Computed values

formula, symmetry, case, functional, remark, result
In2Pd3La, P63/mmc, -, r2SCAN, -, cell length a 4.641 Å; unit-cell edge length c 13.24 Å
V3S2, I4/mmm, "two-dimensional (2D) nanosheet, 3L", r2SCAN+D3(BJ), -, ⟨d_NN⟩ 2.397 Å; thickness t measured between outermost atomic centres 20.06 Å; average layer spacing d_avg 7.581 Å
Tl3Cs2Br5, C2/m, "Se(Br) (next to 2 Tl), substitution level 1/15", MS1, -, net spin magnetic moment per cell 0.999 Bohr magnetons; largest on-site spin moment 0.319 Bohr magnetons
IrMoTi3, Cmcm, -, r2SCAN, -, cell length a 4.425 Å; unit-cell parameter b 15.71 Å; unit-cell edge length c 4.446 Å; crystal density 9.281 g/cm³; ⟨d_NN⟩ 2.654 Å; separation of the closest pair of atoms 2.632 Å
AlZnPd2Sr(100) surface, I-4m2, film 4.2 angstroms in thickness, r2SCAN+D3(BJ)-ATM, -, surface energy γ 1.14 J m⁻²
K2TeCl4I2, I4/mmm, -, PBEsol, -, strong-absorption edge at α = 10 × 10⁴ cm⁻¹ 2.147 eV; optical reflectance for 589 nm light 29.20 %; index of refraction n for 589 nm light 3.320; imaginary part of the refractive index at 589 nm 0.308; index of refraction n for 193 nm light 1.825; imaginary part of the refractive index at 193 nm 0.499
Ti5C4O, Immm, "(001) surface, 22.8 Å film", MS-PBEl, -, DOS within ~0.2 eV of E_F 0.254 states/eV per atom
Sc4S, R-3m, "(10-11) surface, 11.7 Å film", HSE06, -, DOS within ~0.2 eV of E_F 0.600 states/eV per atom
In3Se4, R-3m, "Ir substituting for In (6-fold site), 1 in 12", SevenNet-0 (machine-learned potential), doubtful: it includes the strain energy of another functional's geometry, ΔE_sub 0.82 eV
Hg2Cd3S3Se2, C2, -, PBEsol, -, heat of formation -0.44 eV/atom
Cu2NiCo2, I4mm, -, MACE-MPA-0 (machine-learned potential), -, heat of formation 0.11 eV/atom
Ga3Fr2, Fmmm, "In(Ga) (5-fold site), substitution level 1/18", r2SCAN, -, calculated HOMO-LUMO energy gap ΔE_HL 0.066 eV
Bi2Si2O7, C2/m, "In substituting for Si, 1 in 6", HSE06, "doubtful: a missing or small moment may come from starting with too little spin, or none", calculated largest eigenvalue gap in the neighborhood of the Fermi level 2.994 eV; calculated HOMO-LUMO energy gap ΔE_HL 0.000 eV
LaScNi10, Pmmm, -, HSE06, "doubtful: the cells may be in different spin or electronic states, so their differences needn't come from the stated change", DOS within ~0.4 eV of E_F 0.312 states/eV per atom; spin polarization near the Fermi level -17.23 %; largest on-site spin moment 0.882 Bohr magnetons
BaSr2Cu, R-3m, "(11-20) surface, 4.3 Å film", r2SCAN, -, work function φ 2.49 eV
RhCa2(101) surface, I4/mcm, film 11.5 angstroms in thickness, r2SCAN+SOC, -, DOS within ~0.2 eV of E_F 0.590 states/eV per atom
LaCoPoO6, P312, "neutral He interstitial, 27-atom cell, from the pure elements", HSE06, doubtful: it includes the strain energy of another functional's geometry, E_f 0.75 eV
Cu4NiCo(11-20) surface, R-3m, film 5.7 angstroms in thickness, PBEsol, -, DOS within ~0.2 eV of E_F 1.131 states/eV per atom; spin polarization near the Fermi level -45.78 %; largest on-site spin moment 1.690 Bohr magnetons
Zn4HgS3Te2, Cm, "Te(i)⁰, 30-site supercell, all Δμ = 0 relative to the elemental phases", LDA, doubtful: it includes the strain energy of another functional's geometry, E_f 2.35 eV
PdLa2O2(100) surface, I4/mmm, film 3.9 angstroms in thickness, vdW-DF2, -, calculated E_g (direct) 1.553 eV
ZnHg2BeSeTe3, Pm, -, r2SCAN, -, average electron effective mass 0.08 m0
Al3In2P2As3, Cm, "Al(P)⁰ (next to 4 Al), 30-site supercell", mBEEF, doubtful, net spin magnetic moment per cell 0.499 Bohr magnetons; largest on-site spin moment 0.039 Bohr magnetons
Zn6PdSc2(100) surface, C2/m, film 9.0 angstroms in thickness, HSE06, -, calculated band-gap energy 0.00 eV
ZrYAs(100) surface, I4/mmm, film 6.1 angstroms in thickness, PET-OMAD-S (machine-learned potential), -, surface energy γ 1.41 J m⁻²